Simulation summary

When HfSiO4 (space group I41md) is calculated with PBEsol, the theoretical band gap is 3.28 eV. When HfSiO4 (amorphous) is measured, the band gap is 6.0 eV.

We ran r2SCAN on neutral V_Ge (site 1 of 5) in ordered Ge0.8Si0.2 (space group I-4m2) (in the silicon-rich limit, using a cell of 50 atoms) and found that its defect formation enthalpy ΔH_f is 4.02 eV.

We ran vdW-DF-cx on the (110) surface plane of NbRu2Al (space group Fm-3m) (8.6 Å thick) and found that its workfunction is 4.37 eV.

We ran r2SCAN on Pb substituting for Bi in a sheet of BiSbS3 (1 in 4) (remark: doubtful: the moment doesn't fit the electron count, so bands are partly filled on this k-mesh) and found that its theoretical largest energy gap near the Fermi level is 0.911 eV and its theoretical gap between the highest occupied and lowest unoccupied levels is 0.000 eV.